Simulation summary

formula & system & functional & remark & kB T² d ln k/dT for the reaction from the adsorbed state at 250 °C [eV] & common logarithm of the forward reaction rate coefficient (per second, from the adsorbed state) at 250 °C & log10 of the back-reaction rate constant in s⁻¹ at 250 °C & EA (Arrhenius) for volatile product desorption at 250 °C [eV] & log10 of the first-order rate constant for desorption of the gaseous product in s⁻¹ at 250 °C & log10 of the reaction probability per impingement at T = 250 °C \\
\hline
amorphous SiO2 with 4.1 OH per nm² & reaction C4H12NSi* + NH3 → C4H14N2Si + H* at a full inhibitor layer of bis(dimethylamino)dimethylsilane (bound by SiMe2(NMe2)2 + H* → SiC4H12N* + C2H7N; 2.1 per nm²), 1.45 nm² cell, gas at 10 Pa & transition-state theory on rev-vdW-DF2//r2SCAN+rVV10 & r2SCAN+rVV10 missed its lab check on layers' densities and losses; one patch of a glass that a learned potential made; the slab has a lower form & 1.06 & 0.8 & 5.0 & 0.93 & 9.8 & -12.6 \\